{"compound": "CaLaSn", "space_group": "P6₃/mmc", "method": "PET-MAD-S 1.6 (machine-learned potential)", "remark": "doubtful: the cell and its end members may not have kept one structure", "alloy formation enthalpy from the P63/mmc parent compounds La₂Sn and Ca₂Sn [meV atom⁻¹]": 43.34}
{"compound": "Ca₃LaSn₂", "space_group": "P3̄m1", "method": "PBEsol", "remark": "doubtful: it includes the strain energy of another functional's geometry", "alloy formation enthalpy from the P63/mmc parent compounds La₂Sn and Ca₂Sn [meV atom⁻¹]": 29.46}